DFT results

HSE06-D3(BJ)//r2SCAN+rVV10 predicts that a neutral N atom on P's site in clean (2×4)-reconstructed (001) surface of InP with mixed dimers (surface supercell of 2.77 nm²) (remark: r2SCAN+rVV10 missed its lab check; includes a rearrangement of the surface) has a segregation energy from the seventh atomic layer to the top atomic layer (negative if favourable) of 0.24 eV.